Simulation summary

With r2SCAN+SOC, we obtain for K2AuBrCl3 (Amm2, orthorhombic) a formation energy of -1.42 eV per atom.

With r2SCAN+SOC, we obtain for Ge2Si3C2 (R3m, rhombohedral) (at 2 GPa) a volume per atom of 14.7 A^3/atom.

Calculations on Mg2CoSn (P6_3/mmc, hexagonal) (+2% uniaxial strain along [11-20]) with DFT-r2SCAN yield a volume per atom of 18.2 A^3/atom.

With r2SCAN+D3(BJ)-ATM, we obtain for Ba3TiSn2O9 (P-3m1) an electron band mass of 0.55 m₀.

With LDA (VWN), we obtain for PdAgC2 (P6_3/mmc, hexagonal) a density of states within about 0.2 eV of the Fermi energy of 0.516 states/eV per atom.

With DFT-r2SCAN, we obtain for NbIrCo (P6_3/mmc, hexagonal) (+2.4% uniaxial strain along [11-20]) a lowest optical phonon frequency at Γ (imaginary shown as negative) of 92.78 cm-1.

Calculations on beta1-Cu3Al (Fm-3m, cubic) (-1% uniaxial strain along [001]) with DFT-r2SCAN yield a density of 7.484 g/cm^3, an average distance from each atom to its closest neighbor of 2.503 angstrom, a minimum distance from Cu to its nearest neighbors of 2.503 angstrom, a longest Cu–neighbour distance in the first coordination sphere of 2.503 angstrom and an average lateral strain of 0.457 %.

With DFT-r2SCAN, we obtain for NaNCO (R3m, rhombohedral) a calculated band gap of 5.00 eV.